{"compound": "Ta3NbP4", "space_group": "P3m1", "method": "LAK", "remark": "doubtful: it includes the strain energy of another functional's geometry", "formation enthalpy [eV atom⁻¹]": -0.14}
{"compound": "B1 mercury telluride", "method": "PBEsol", "electronic density of states near the Fermi level (within about 0.2 eV) [states/eV per atom]": 0.547, "average Fermi velocity [10⁵ m/s]": 8.628, "energy difference ΔE with respect to the P3221 phase [meV per atom]": 36.10}